Computed values

| formula | case | method | remark | result |
|---|---|---|---|---|
| gas-phase dissociative ionization e⁻ + Se(NH2)(NEt2) → Se(NH2) + NEt2⁺ (rearranged) + 2 e⁻ | - | B2GP-PLYP-D3(BJ)//ωB97X-D3(BJ) | not checked against measurements | thermochemical threshold energy at 0 K 6.99 eV |
| surface decomposition of AlClF* to AlF* + Cl* on the Al termination of Ni$_{2}$Al$_{3}$(10$\bar{1}$1) | - | harmonic transition-state theory on RPBE//rev-vdW-DF2 | - | log10 of the forward rate constant in s⁻¹ (200 °C) 9.5; log10 of the forward rate constant in s⁻¹ (300 °C) 10.1; log10 of the forward rate constant in s⁻¹ (400 °C) 10.5; log10 of the backward rate constant in s⁻¹ (300 °C, per site at unit coverages) 5.4 |
| (101)-oriented alpha-cristobalite SiO$_{2}$ with 4.9 Q3 Si-OH surface sites per nm² | gain peak (mostly the antisymmetric Si-O stretch of O bonded to two Si) in the infrared difference spectrum (after less before, reacting groups only, field normal to the surface, 20 cm-1 line width) of the step O-SiMe3* + SiCl4 → O-SiCl3* + SiMe3Cl (earlier: SiMe3(NMe2) binds at O-H and loses NMe2 as HNMe2), lateral cell size 1.6 nm² | r²SCAN+rVV10 | such values missed their lab check in r2SCAN+rVV10; the product may have lower forms | harmonic wavenumber 1137 cm-1 |
| reaction SiH3CH3* → CH3* + SiH3* on Si-terminated NbSi2(10-12) precovered with 7.8 CH3 per nm² | simulation cell of 1.53 nm² in the surface plane | harmonic transition-state theory on rev-vdW-DF2 | this method missed its lab check on clean surfaces' barriers; the barrier may be far too high, as the path may not begin at the reactant's lowest pose; the surface itself rearranges; the layer rearranges into a higher form than its reference, and a lower one may exist; may include a further rebuilding of the surface; only an estimate, as no saddle converged | log10 of the reaction probability per collision from the gas (300 °C, if the layer doesn't block it) -15.0 |